Calculated properties

r²SCAN gives chalcopyrite-type zinc tin antimonide a Γ-point frequency of the computational cell's topmost phonon branch of 199.6 cm-1.

r²SCAN+D3(BJ) gives OSTe (space group P2₁/m, no. 11) a Γ-point frequency of the computational cell's topmost phonon branch of 620.3 cm-1.

r²SCAN predicts that RbHSe (rubidium hydrogen selenide) (space group P1̄, no. 2) has a Γ-point frequency of the computational cell's topmost phonon branch of 2364 cm-1.

r²SCAN gives Cs₂F₅Ni (space group P4/mmm, no. 123) (-3.6% strain applied along the [001] axis) a Γ-point frequency of the computational cell's topmost phonon branch of 569.9 cm-1, a maximum local spin moment of 0.824 Bohr magnetons, a strain energy E_s of 5.973 meV per atom and a stress along the uniaxial loading direction (positive for tension) of -2.639 GPa.

HSE06 predicts that Cd3Zn2Se3STe (space group Cm) has a Γ-point frequency of the computational cell's topmost phonon branch of 294.7 cm-1 and a ΔH_mix relative to Cd₃Zn₂Se₄Te (Imm2) and Cd₃Zn₂S₄Te (Imm2) of -0.285 meV per atom.

r²SCAN predicts that KRbSe₂Zn (space group Ima2, no. 46) has a Γ-point frequency of the computational cell's topmost phonon branch of 220.0 cm-1 and a ΔH_mix relative to K₂ZnSe₂ (Ibam) and Rb₂ZnSe₂ (Ibam) of 4.232 meV per atom.

r²SCAN gives BeSeTeZn (space group P1, no. 1) a Γ-point frequency of the computational cell's topmost phonon branch of 474.8 cm-1 and a ΔH_mix relative to BeZnTe₂ (R3m) and BeZnSe₂ (R3m) of 39.74 meV per atom.

r²SCAN predicts that PbS₃SeSn₂Zn (space group Cm, no. 8) has a Γ-point frequency of the computational cell's topmost phonon branch of 314.8 cm-1 and a ΔH_mix relative to PbSn₂ZnS₄ (Cm) and PbSn₂ZnSe₄ (Cm) of -0.175 meV per atom.

WC gives tetragonal silver indium selenide a Γ-point frequency of the computational cell's topmost phonon branch of 207.0 cm-1.

r²SCAN+D3(BJ)-ATM predicts that Sr₂SnO₄ (strontium orthostannate) (space group Pbam, no. 55) has a Γ-point frequency of the computational cell's topmost phonon branch of 608.0 cm-1.

SevenNet-l3i5 (machine-learned potential) gives CuAu-I-type IrMn (+2.25% strain along the [001] axis, no transverse cell relaxation) a Γ-point frequency of the computational cell's topmost phonon branch of 178.8 cm-1, a strain energy E_s of 6.054 meV per atom and a stress along the uniaxial loading direction (positive for tension) of 6.327 GPa.

r²SCAN+D3(BJ) gives Cl₂PoTe (space group C2/m, no. 12) a Γ-point frequency of the computational cell's topmost phonon branch of 290.2 cm-1 and a ΔH_mix relative to PoCl (C2/m) and TeCl (C2/m) of -5.494 meV per atom.

rVV10 predicts that Hf3ZrS8 (space group Pm) has a Γ-point frequency of the computational cell's topmost phonon branch of 322.1 cm-1 and a ΔH_mix relative to HfS₂ (R3̄m) and ZrS₂ (R3̄m) of 0.441 meV per atom.

PBEsol gives Hg₂MnS₂Se₂Zn (space group P1, no. 1) (+3% biaxial (001) strain at constant perpendicular cell length) a Γ-point frequency of the computational cell's topmost phonon branch of 257.6 cm-1, a maximum local spin moment of 4.166 Bohr magnetons, a strain energy E_s of 15.89 meV per atom and a ⟨σ_∥⟩ (tension positive) of 3.375 GPa.

r²SCAN gives BrF₂K (space group C2/m, no. 12) a Γ-point frequency of the computational cell's topmost phonon branch of 459.8 cm-1.

MACE-MPA-0 (machine-learned potential) predicts that Sb2Ti4O11 (space group C2/m) has a Γ-point frequency of the computational cell's topmost phonon branch of 878.9 cm-1.